Computed values

[r2SCAN+rVV10] rhombohedral Ge3 K2 Sr14 Te9 (R3): computed band-gap energy = 1.34 eV
[HSEsol] triclinic Cs12 Sn3 Te12 Ti1 (P1): computed band-gap energy = 1.97 eV
[HSE06 hybrid DFT] cubic As4 Hg7 I6 Sn1 (P213): computed band-gap energy = 1.90 eV
[r2SCANh] tetragonal zircon BiVO4 (I41/amd): computed band-gap energy = 3.60 eV
[HSE06 hybrid DFT] orthorhombic ordered BeSn0.5Si0.5As2 (P2221): computed band-gap energy = 1.36 eV
[HSE06 hybrid DFT] monoclinic As3 Os1 Pt3 Sb3 Te2 (P21): computed band-gap energy = 0.44 eV
[DD-r2SCANH with spin-orbit coupling] trigonal N1 O2 Pb1 Ta1 (P31): computed band-gap energy = 3.15 eV
[G0W0 with spin-orbit coupling] hexagonal Ag1 Cs1 Pt3 Se4 (P6/mmm): computed band-gap energy = 1.33 eV
[HSE06 hybrid DFT] orthorhombic Bi2 Ca4 O1 (Pnma): computed band-gap energy = 1.15 eV
[HSE06 hybrid DFT] orthorhombic ordered Ge0.5Si0.5SbAs (Pnma): computed band-gap energy = 1.57 eV
[HSE06 hybrid DFT] trigonal In3 Se11 W4 (P-3): computed band-gap energy = 1.44 eV
[G0W0 with spin-orbit coupling] monoclinic Al1 Ca2 Nb1 O6 (P21/c): computed band-gap energy = 5.72 eV
[DD-r2SCANH with spin-orbit coupling] tetragonal Li1 O6 Sr2 Tc1 (I4/m): computed band-gap energy = 2.74 eV
[HSE06 hybrid DFT] triclinic C10 In1 N20 Zn9 (P1): computed band-gap energy = 2.78 eV
[HSE06 hybrid DFT] CsAlTe2 (I-42d): computed band-gap energy = 2.99 eV
[evGW0] orthorhombic SrB5C2N2H3 (Cmc21): computed band-gap energy = 3.12 eV
[B3LYP] triclinic Ac1 Ba15 La1 O48 Sn15 (P1): computed band-gap energy = 2.94 eV
[HSE06 hybrid DFT] triclinic Ca7 O10 Sc2 (P-1): computed band-gap energy = 5.42 eV
[HSE06 hybrid DFT] monoclinic Be2 H6 Ru1 (C2/m): computed band-gap energy = 3.10 eV
[r2SCAN+U] orthorhombic Mo2 Ni1 O7 (P21212): computed band-gap energy = 2.90 eV
[HSE06 hybrid DFT] monoclinic Ca2 O4 Ti1 (P21/c): computed band-gap energy = 5.96 eV
[HSE06 hybrid DFT] cubic C1 Ru3 Zr1 (Pm-3m): computed band-gap energy = 0.00 eV
[r2SCAN+rVV10] monoclinic Al1 O14 P4 V1 (P21): computed band-gap energy = 1.38 eV
[HSE06 hybrid DFT] Sc2MoN4 (Pnma): computed band-gap energy = 2.89 eV